{"compound": "TaF5 on Al-terminated Al3Ta(110) with a preadsorbed CH3CH(CH2)CH3 density of 3.6 × 10¹⁴ cm⁻²", "system": "surface cell area 1.4 nm²", "method": "rev-vdW-DF2", "remark": "the layer rearranges into a higher form than its reference, and a lower one may exist; an adsorbed state may be short-lived", "shortest bond from adsorbate Ta to surface Ta [Å]": 2.84, "shortest bond from adsorbate Ta to surface Al [Å]": 2.90, "shortest bond from adsorbate F to surface Al [Å]": 1.82, "longest Ta-F bond length within the adsorbate [Å]": 2.17}